{"compound": "lanthanum scandium indium nitride LaSc2InN", "space_group": "P4/mmm", "method": "DFT-PBEsol", "ΔE_f [eV/atom]": -1.0}
{"compound": "ZrTiMo2Si4", "space_group": "Pm", "method": "DFT-HSE06", "theoretical VBM–CBM gap [eV]": 0.0}
{"compound": "Co2Ni4AlGe5", "space_group": "I4/mmm", "method": "DFT-HSE06", "DOS within ~0.4 eV of E_F [states/eV per atom]": 0.264, "spin polarisation of the electronic states near the Fermi level [%]": 3.60, "largest on-site spin moment [μB]": 1.251}
{"compound": "MgZnGe2As4", "space_group": "Pc", "method": "DFT-PBEsol", "lowest optical phonon frequency at Γ (imaginary shown as negative) [1/cm]": 48.09}